Calculated properties

Task: estimate the r²SCAN result for hexagonal close-packed Os (-0.8% biaxial strain in the (0001) plane).
Answer: e-ph resistivity at 300 K (I ∥ ab) 7.817 μΩ-cm, phonon-limited electrical resistivity ρ_c at 300 K 5.609 μΩ-cm, λ_ep 0.429 and electron mean free path at 300 K 8.706 nm
In experiments on unstrained Os (P63/mmc), the resistivity is 9.66 μΩ cm (273 K) and the electron–phonon coupling constant is 0.39 (empirical, from tunnelling, Tc and specific heat). In experiments on unstrained Os (hcp, P63/mmc), the resistivity is 9.5 μΩ cm (273 K).

Q: What does DFT-LDA give for 9R Li (space group R-3m)?
A: The (ρλ)_ab is 9.135 10⁻¹⁶ Ω m² and the product of resistivity and electron mean free path along the c direction is 9.438 10⁻¹⁶ Ω m².

Q: What does GGA-PBEsol give for InCu2Ti (space group Fm-3m) (on the lattice of TiCu2Al)?
A: The elastic tensor component C44 is 128.9 GPa, the ν_VRH is 0.346, the longitudinal acoustic velocity (polycrystalline average) is 5.850 km/s, the polycrystalline transverse sound velocity is 2.838 km/s and the Debye temperature from elastic constants is 401.4 K.

Task: estimate the GGA-PBEsol result for Al3P2N (space group P3m1).
Answer: K_0 102 GPa